Compound  Space group  Functional  Magnetization M [μB/atom]
Au2SnSb3  R-3, No. 148  r2SCAN+rVV10  0.00
CsCl-type ScCd  -  r2SCAN+rVV10  0.00
Sr2BiVO6  Cmc21, No. 36  r²SCAN  0.00
ScTaTcIr  Pmma, No. 51  r²SCAN  0.00
W2O3Br4  C2/m  r2SCAN+rVV10  0.00
tolovkite (IrSbS)  P213, No. 198  r2SCAN+rVV10  0.00
LaOs2Si2  I4/mmm  r2SCAN+rVV10  0.00
YRe2GeC  Cmcm, No. 63  r²SCAN  0.00
LuWC2  R-3m  r²SCAN  0.00
KAlAs2O7  P-1, No. 2  r2SCAN+rVV10  0.00
LuO(OH)  P21/m  r²SCAN  0.00
Ru2VSi  Fm-3m  PBEsol  0.00
Ba2LuBiO6  R-3  r²SCAN  0.00
LiAlBr4  I-4, No. 82  r²SCAN  0.00
InAlSiO4  P63, No. 173  HSE06  0.00
ThN6  P63/m  r²SCAN  0.00